Calculations on an O atom (bonded to 1 In and 2 Ga; 3.46 Å from the defect) at an O vacancy (charge 0; the missing O was bonded to 2 In and 1 Ga; nearest metals In at 1.9 Å, In at 2.0 Å, Ga at 2.9 Å, Zn at 3.9 Å and Zn at 4.0 Å) in low-density non-crystalline InGaZnO4 (mass density 5.53 g/cm³) with DFT (r2SCAN) (remark: not checked against measurements; a learned potential made the glass; with the core hole its sign may differ) yield a ΔEB(O 1s, initial state) with respect to the pristine-film O average of 0.04 eV and a ΔEB(O 1s, initial state) with respect to the same site in the defect-free cell of -0.10 eV.